* solid Zr(C16H22Si)Cl2 (C16H22Si has SMILES CC(C)(C)c1c[cH-]c([Si](C)(C)c2ccc[cH-]2)c1), molecular crystal, space group P21/c, 4 formula units per primitive cell, an ordered model of a disordered crystal: rev-vdW-DF2 average length of the Zr–Cl bonds 2.440 Å, average length of the Zr–C bonds 2.536 Å, closest approach of silicon and hydrogen atoms in different molecules 2.88 Å, closest approach of chlorine and hydrogen atoms in different molecules 2.57 Å, closest approach of carbon and hydrogen atoms in different molecules 2.61 Å